Calculated properties

[rev-vdW-DF2//r²SCAN+rVV10] hydroxylated α-Al2O3(1-102), with 4.1 terminal OH and 4.1 bridging OH per nm², after replacing 8.2 OH per nm² by Br, removal of one surface atom as AlBr3(g), surface unit cell of 1.22 nm² (remark: not checked against measurements; a rebuilt layer, which a real surface needn't reach; an upper bound; the starting surface has a lower form): removal energy at the easiest site found, with any ligands taken from the surface = 2.92 eV
[r²SCAN+rVV10] silicon (100)-(2×1) surface with one NH2 group and one hydrogen atom per dimer and the groups lined up on one side of the row, band of the rock of CH3 bonded to N (mixed with the rock of CH3 bonded to C; the lower in wavenumber of 2 such; 6 modes per cell) at the reacting site after the step N-H* + Hf(NEtMe)4 → N-Hf(NEtMe)3* + HNEtMe, 1.2 nm² supercell (remark: the product may have lower forms): mean harmonic wavenumber weighted by IR intensity = 1112 cm^-1, harmonic frequency of the deuterated isotopologue (D replacing H) = 880 cm^-1
[TASK on r²SCAN+rVV10 geometries] short-circuited Ir/o-Hf0.5Zr0.5O2/Ir heterostructure (polar Pca2_1 phase, all layers (111)-oriented), 6 cation planes thick, ordered alloy, fcc Ir strained to fit the film, abrupt single-domain model, polarization counted from cubic fluorite, with 1 O added for each outermost cation at its top interface (remark: not checked against measurements): change in mean electron barrier of both interfaces on polarization reversal (Pup − P_down) = -0.15 eV
[r²SCAN+rVV10//rev-vdW-DF2] reaction Al(hfac)(CH3)* → Al(CH3)* + hfac* on Al/Cu-terminated η2-CuAl(001) (axes b < c < a), hfac: hexafluoroacetylacetonate (remark: this method puts whole depositions too far uphill): reaction energy with each species adsorbed separately = 1.56 eV
[HSE06] HfO2 (space group Pca21), N on O's site next to N on O's site, charge -1, spin 1/2, on the O site with 3 Hf at a mean 2.10 Å and the O site with 4 Hf at a mean 2.18 Å, about C1 symmetry, nucleus: N with 4 Hf at 2.08 to 2.17 Å, part of the defect, 2.77 Å from the atom with the most spin (remark: this charge is never the stable one; the electron may be partly the host's own): atomic p spin population ρp (PAW sphere) = 0.045 electrons
[rev-vdW-DF2] Zn_4 on single-layer MoS2, best structure from the search, no reaction with the substrate (remark: the same calculation in r2SCAN+rVV10 missed its lab check): −E_form per atom of the adsorbed cluster, relative to isolated adatoms (positive = stable) = 0.15 eV, adatom detachment energy (one atom, final state an isolated adatom) = 0.19 eV, excess energy per atom relative to the bulk metal = 0.79 eV, average energy per atom needed to remove all atoms of the cluster from the surface to vacuum as free atoms = 0.31 eV, energy required to break up into separate 2- and 2-atom clusters on the surface = 0.40 eV
[r²SCAN+rVV10] Ge(111), with one H on each top Ge atom, etch step (*Ge)GeH2F → *GeH + GeHF(g) (GeHF leaving), 1.25 nm² cell: Ge-H distance at the transition state (a bond that the reaction forms) = 1.98 Å, scissile Ge–H bond length in the transition structure = 1.72 Å, TS bond distance of the Ge–Ge bond cleaved in the reaction = 2.51 Å, lower limit of the transition-state imaginary vibrational frequency = 407 cm^-1
[LC-ωPBE + transition-state theory with a kT/h prefactor] Si DB with N_2O backbonding near the Si2N2O/Si(001) interface, 3.4 Å into the amorphous Si2N2O from interface 2, total charge 0, reaction: Si• + HF → Si-F + H (remark: one path at one site in one model; the released atom ends up bonded, not free; an end point may not be fully relaxed; more than one step, with one saddle converged; not checked against measurements): log10 of the reverse-reaction rate per second with zero-point vibrational energy correction, 125 °C = -18.0, log10 of the reverse-reaction rate per second with zero-point vibrational energy correction, 400 °C = -5.1